Simulation summary

| Crystal | Case | Theory | Remark | Electronic adsorption energy ΔE_ads, exothermic negative [eV] |
|---|---|---|---|---|
| WF6 adsorbed on amorphous Si3N4 (F: 4.3 nm⁻², NH: 4.3 nm⁻²) | molecular adsorption, coverage 0.86 nm⁻² | ωB97M-V//r²SCAN+rVV10 | not checked against measurements; one small patch, and a learned potential made the glass; the surface is metastable, as it has a lower form; at best metastable, as a reacted form is lower in r2SCAN+rVV10 | -0.52 |